Calculated properties

At the HSE06 on r2SCAN+rVV10 geometries level, a Pca2_1 ZrO2 (100) slab in vacuum (6 cation layers) (polar axis [001], HF-covered surfaces (1 HF/26 Å² each)) (remark: not checked against measurements; sensitive to the arrangement of H) shows a magnitude of the vacuum potential step across the slab of 0.00 eV and an ionisation potential shift relative to the clean slab (measured from the bulk valence band maximum, averaged over the two faces) of 0.24 eV. According to PBEsol on r2SCAN+rVV10 geometries, a free-standing (001) film of 4 cation layers cut from tetragonal (P42/nmc) HfO2 (indexed on a 3.6 × 3.6 × 5.2 Å cell, with 2 H2O taken up on each face per 25 Å² cell) (remark: not checked against measurements; the film left that phase as it relaxed, and what it became depends on the search; sensitive to the arrangement of H) has a magnitude of the vacuum potential step across the slab of 0.00 eV.